Computed values

Compound	Space group	Case	Theory	Remark	Electron effective mass m* [m_e]	experiment
KSrCO3F	#187	-2% biaxial strain in the (0001) plane	PBEsol	-	0.58	-
ScSbSe2Te	#160	-	PBE+D3(BJ)	-	1.35	-
GeBi2Te4	#166	+2% biaxial strain in the (0001) plane	rev-vdW-DF2	-	0.12	-
GaAlN2	P3m1	on the lattice of InAlN2	LAK	-	0.21	-
ordered WS0.25Se1.75	#156	+2.4% biaxial strain in the (0001) plane	LDA	-	0.46	-
NaBi2NbO6	#99	-	PBE	-	0.43	-
SiO2	#227	at 3 GPa	PBEsol	-	0.60	SiO2 (amorphous): electron mass 0.5 m_e (film, tunnelling effective mass, thermally grown thin oxide, Fowler-Nordheim tunnelling)
AlS	#186	on the lattice of GaS	PBEsol+D3(BJ)	-	0.52	-
ordered Sb2Se1.5Te1.5	#31	-	PBE+D3	doubtful: the k-points may have missed a band edge, or a crossing of bands	0.17	-
Bi2Te3	#166	+0.75% biaxial strain in the (0001) plane	PBE+D3(BJ)	doubtful: the gap is so narrow that the bands may be inverted	0.08	unstrained Bi2Te3 (tetradymite, R-3m): electron mass 0.58 m_e (density-of-states)
Pb4SSe3	Pmm2	-	PBE	doubtful	0.15	-
ordered Ge0.25Si0.75O2	#156	-	PBE	-	0.65	-
Li2SrSnS4	#121	+2.4% uniaxial strain along [100]	PBE+D3(BJ)	doubtful	0.80	-
Li8TiO6	#148	-	PBE	doubtful	3.99	-
ordered Hf0.5Zr0.5S2	-	free-standing 2D crystal, +0.8% uniaxial strain along a shortest lattice vector	PBEsol	doubtful	0.39	-
PbZrO3	#99	-	PBEsol	-	0.33	-
In4GaP4As	Cm	-	GLLB-SC	-	0.07	-
Ba4Cu2O3Se3	Cm	-	r2SCAN+D4	-	0.55	-
SnWO5	#8	-	r²SCAN	-	1.70	-
Ga7P4As2Sb	#8	-	r²SCAN	doubtful	0.25	-
SrFI	#194	-	PBEsol	-	0.43	-
CdI2	-	free-standing 2D crystal, +1% biaxial strain in its plane	LDA	-	0.43	-
ordered Sn0.5Si0.5O2	#113	on the lattice of SnGeO4	PBE	-	0.19	-
Y6ScInN8	P2/m	-	WC	-	0.23	-
AlB3N2P2	#187	-	vdW-DF-cx	-	0.33	-
Ga2AlBN4	#8	at 1.5 GPa	r²SCAN	-	0.30	-
In6P5As	#21	+2.4% biaxial strain in the (001) plane	r2SCAN+D3(BJ)	-	0.05	-
GaAlAsP	#6	-	GLLB-SC	-	0.32	-
PbSi9	#82	+3.6% shear strain between [110] and [001]	WC	doubtful: the gap is so narrow that the bands may be inverted	0.32	-
ferroelectric LiTaO3	R3c	+0.5% biaxial strain in the (0001) plane	PBE	doubtful	1.00	-
WMoSe4	-	sheet	PBE	-	0.46	-
Ga5AlP6	#6	-	PBE	doubtful	0.20	-